DFT results

near-interfacial N atom occupying one C site in a stack of SiO2 on the polar planes of 4H-SiC, in 4H-SiC at a depth of 1.5 Å from its Si-face (0001) interface with SiO2 (no. 1), 4 Si in the site's first shell
functional: HSE06 hybrid DFT
remark: one site in one model; this method missed its lab check; includes rebonding
E_vert(0 → +1) − EV in 4H-SiC: 1.49 eV
structural relaxation energy after vertical charging, q = 0 to q = +1: 1.60 eV
ΔQ between the relaxed geometries of charge states +1 and 0: 5.7 amu^½ Å